Formula & Case & Theory & Remark & Barrier for the same area of wall without the defect [eV] \\
\hline
Gd_Zr at the 180° domain wall on (100) in polar orthorhombic ZrO$_2$ (space group Pca2_1) & tetragonal order retained and polar layers in registry across the DW, defect charge -1, site (0, 0, 0) of the nonpolar reference cell, 1 defect/51 Å² of DW, DW propagation by intra-tetrahedral O displacement & r2SCAN+rVV10 & not checked against measurements; depends on the cell's width & 0.171 \\
N_O at the 180° domain wall on (010) in polar orthorhombic HfO$_2$ (space group Pca2_1) & with the tetragonal pattern kept and the polar layers in register, at +1% biaxial strain across the polar axis, charge -1, defect at (0.25, 0.75, 0.25) of the non-polar parent's cell, 3-fold O site, one defect per 53 Å² of wall, wall moving with oxygen staying in its cation tetrahedron & r2SCAN on r2SCAN+rVV10 geometries & not checked against measurements & 0.330 \\
O on the N site at the 180° domain boundary on the (11$\bar{2}$0) plane in wurtzite GaN & armchair polarity-inversion boundary, defect charge +1, one per 114 Å² of interface, migration without kinks or bulging & r2SCAN+rVV10 & not checked against measurements & 2.263 \\
a vacancy of O at the 180° domain wall on (100) in polar orthorhombic (Pca21) HfO2 & with the tetragonal pattern kept and the polar layers in register, charge +1, defect at (0.25, 0.75, 0.25) of the non-polar parent's cell, 3-fold O site, one defect per 51 Å² of wall, wall moving with oxygen staying in its cation tetrahedron & LDA on r2SCAN+rVV10 geometries & not checked against measurements; depends on the cell's width & 0.316 \\
W_Hf at the 180° domain wall on (100) in polar orthorhombic HfO$_2$ (space group Pca2_1) & tetragonal order retained and polar layers in registry across the DW, defect charge +2, site (0, 0, 0) of the nonpolar reference cell, 1 defect/51 Å² of DW, DW propagation by intra-tetrahedral O displacement & HSE06 on r2SCAN+rVV10 geometries & not checked against measurements; depends on the cell's width & 0.337 \\
Fe dopant on the Ti sublattice at the (110)-plane 180° domain wall in tetragonal PbTiO$_3$ & a and b fixed to the SrTiO$_3$ lattice, q = -1, defect site (0.5, 0.5, 0.5) in the paraelectric reference cell, 91 Å² of wall per defect & LDA on r2SCAN+rVV10 geometries & not checked against measurements; may not be converged with the cell's length & 0.373 \\